At the HSE06 level, trigonal AlZnPd4Zr2(10-10) (P-3m1) (slab thickness = 11.1 Å) shows a theoretical Eg of 0.00 eV.
At the HSE06 level, hexagonal CuAuZr(11-20) (P-6m2) (slab thickness = 6.7 Å) shows a theoretical Eg of 0.00 eV.
According to r2SCAN, Hf substituting for Sb in rhombohedral Sb (R-3m) (1 in 54) has an a-axis length of 4.342 angstrom, a lattice parameter c of 11.49 angstrom, a mean dopant-site bond length (CN = 6) of 2.975 angstrom and a change in cell volume per atom of -0.848 %.
At the HSE06 level, tetragonal CuNi5(101) (P4/mmm) (slab thickness = 7.2 Å) shows an electronic DOS in a window of about ±0.2 eV centered on the Fermi energy of 0.310 states/eV per atom, a spin polarization P close to the Fermi level of -23.34 % and a largest local magnetic moment (spin contribution) of 1.100 μ_B.
At the BEEF-vdW level, cubic InZnCaBa (F-43m) (remark: doubtful: it includes the strain energy of another functional's geometry) shows a ΔHf of -0.31 eV per atom.
At the TM level, the (010) surface of TlCNS (Pbcm) (6.7 Å film) shows an ionization potential (IP) of 5.89 eV.
According to HSEsol+SOC, rhombohedral AlGa3N4(11-20) (R3m) (slab thickness = 4.7 Å) has a theoretical Eg of 2.46 eV. Measurements on Al0.25Ga0.75N (alloy) find an optical gap of 4.2 eV (film, nanostructure, 10 K, approximate absorption edge, waveguide layer in GaN quantum dot heterostructure, photoluminescence excitation).
According to PBEsol, a Bi_Pd center (site 3 of 4) in rhombohedral Pd20Te7 (R-3) (on 1 of 20 sublattice sites) has a ΔE_sub of 0.72 eV.
At the r2SCAN level, tetragonal Au3TiMg2(110) (P4/mmm) (slab thickness = 8.9 Å) shows a surface energy per unit area of 1.10 J/m^2.
According to r²SCAN+D3(BJ)-ATM, Hg2Zn3Se3Te2 (Cm) (remark: doubtful) has an orientationally averaged effective hole mass (harmonic average) of 0.122 m0.
According to optB88-vdW, a free-standing 2D crystal of monoclinic Hf2S3Se (Pm) (3 layers thick) (remark: doubtful) has an ionization potential (IP) of 6.19 eV.
According to r2SCAN, a neutral vanadium-on-ruthenium antisite defect (14-fold site) in tetragonal Ru3MoV2 (P4/mmm) (periodic cell with 24 atoms) has a mean radial displacement of the defect's first coordination shell (positive outward) of -0.020 angstrom and a displacement d_max of the most displaced host atom of 0.035 angstrom.
According to r2SCAN, cubic CoNb3C4 (Pm-3m) has a density ρ of 7.426 g/cm³, a mean nearest-neighbour distance of 2.209 angstrom, an a-axis length of 4.418 angstrom, a mean Nb–neighbor distance (6 nearest neighbors) of 2.209 angstrom and a mean Co–neighbor distance (6 nearest neighbors) of 2.209 angstrom.
At the HSE06 level, a neutral Sc-on-P antisite (site 2 of 2) in Sc5ZrP6 (C2/m) (36-atom cell) shows an electronic DOS in a window of about ±0.4 eV centered on the Fermi energy of 0.278 states/eV per atom.
According to HSE06, a Ni_Ga[0] center in tetragonal Ga2Cu2NiPdZr2 (P-4m2) (periodic cell with 32 atoms) has an electronic DOS in a window of about ±0.4 eV centered on the Fermi energy of 0.349 states/eV per atom.
At the r2SCAN level, Pd substituting for Ni (site 1 of 5) in VNi14Ga (P4/mmm) (1 in 28) (remark: doubtful) shows an a-axis length of 4.982 angstrom, a lattice parameter c of 7.032 angstrom, a mean dopant-site bond length (CN = 12) of 2.526 angstrom and a change in cell volume per atom of 1.411 %.